PBE predicts that rhombohedral Ba₄ZnCdSn₂ (space group No. 166) has a frequency of the lowest Γ-point optical mode (negative values denote imaginary frequencies) of 40.59 cm⁻¹.
PBE gives trigonal LaYO₃ (lanthanum yttrium oxide) (space group No. 156) (uniaxial strain ∥ [11̄00]: +2.4%) a frequency of the lowest Γ-point optical mode (negative values denote imaginary frequencies) of 110.7 cm⁻¹, a direction-averaged optical dielectric constant of 4.602 and a long-wavelength index of refraction (isotropic average) of 2.145.